{"formula": "Bi2CuAgS2Te2", "sg": "C2, #5", "xc": "r2SCAN", "calculated bandgap energy [eV]": 0.36}
{"formula": "β-GaCo", "case": "-1% [001] uniaxial strain", "xc": "HSE06", "remark": "without LO-TO splitting", "highest-frequency Γ mode without LO–TO splitting [cm⁻¹]": 243}
{"formula": "orthorhombic indium vanadate", "case": "(100) biaxial strain, ε = -1.5%", "xc": "PBEsol", "static relative permittivity": 9.3}
{"formula": "Zn2Hg4S3Se3", "sg": "P3m1, #156", "case": "(0001) biaxial strain, ε = -1.5%", "xc": "LDA", "strain-induced change in total energy [meV per atom]": 3.092, "mean biaxial stress (tension positive) [GPa]": -1.363}
{"formula": "LaScO2", "sg": "R-3m", "case": "at 12 GPa", "xc": "SevenNet-0 (machine-learned potential)", "softest optical mode frequency at q = 0 (negative if unstable) [cm⁻¹]": 68.97}
{"formula": "Al3PdHf2", "sg": "R-3m, #166", "xc": "rev-vdW-DF2", "remark": "without LO-TO splitting", "highest-frequency Γ mode without LO–TO splitting [cm⁻¹]": 463}
{"formula": "AgNi3N", "sg": "Pm-3m, #221", "case": "(001) biaxial strain, ε = +3%", "xc": "HSE06", "net magnetization [Bohr magnetons per atom]": 0.40}
{"formula": "Al2ScYN4", "sg": "P2/m, #10", "case": "(001) biaxial strain, ε = +2.4%", "xc": "GW (G0W0@r²SCAN)", "calculated minimum vertical band gap [eV]": 1.772}
{"formula": "Al9Mo2Ti", "sg": "Fmmm, #69", "xc": "PBEsol", "softest optical mode frequency at q = 0 (negative if unstable) [cm⁻¹]": 75.51}
{"formula": "Al2GaAg2", "sg": "P-3m1, #164", "xc": "HSE06", "remark": "without LO-TO splitting", "highest-frequency Γ mode without LO–TO splitting [cm⁻¹]": 283}
{"formula": "Pb2Rh", "sg": "I4/mcm, #140", "xc": "HISS", "density of states within about 0.2 eV of the Fermi energy [states/eV per atom]": 0.370}
{"formula": "AlZn2AgO4", "sg": "I-42m, #121", "xc": "PBEsol", "softest optical mode frequency at q = 0 (negative if unstable) [cm⁻¹]": 59.85}
{"formula": "Cd2GeSiAsP3", "sg": "P1", "xc": "HSE06", "calculated bandgap energy [eV]": 1.89}
{"formula": "SrLi4Sb2", "sg": "R-3m, #166", "xc": "HSE06", "remark": "without LO-TO splitting", "highest-frequency Γ mode without LO–TO splitting [cm⁻¹]": 388}
{"formula": "PdPtTe3S", "sg": "P3m1, #156", "xc": "rVV10", "unit-cell parameter a [Å]": 4.029, "lattice constant c [Å]": 10.30, "volumetric mass density [g/cm3]": 8.213, "mean NN distance [Å]": 2.684}
{"formula": "K2CsF3", "sg": "P-3m1, #164", "xc": "PBEsol", "C33 [GPa]": 46.38, "C44 [GPa]": 19.47, "νH": 0.281, "longitudinal wave speed cL in a polycrystal [km/s]": 3.793, "shear sound speed (polycrystalline) [km/s]": 2.093, "Debye temperature from elastic constants [K]": 251.4}